Y$_2$Sc$_3$In$_2$N$_7$ (space group No. 160), biaxial ε$_∥$ = -1.5%, (0001) plane by r2SCAN (remark: without LO-TO splitting) => highest-frequency Γ mode without LO–TO splitting 641 1/cm
scheelite lutetium orthoniobate (space group No. 88) by MACE-MPA-0 (machine-learned potential) (remark: doubtful: the cell is unstable against strain in DFT) => elastic tensor component C$_{11}$ 271.7 GPa, elastic tensor component C$_{12}$ 123.6 GPa, elastic tensor component C$_{13}$ 72.14 GPa, elastic tensor component C$_{33}$ 209.1 GPa, elastic tensor component C$_{44}$ 35.02 GPa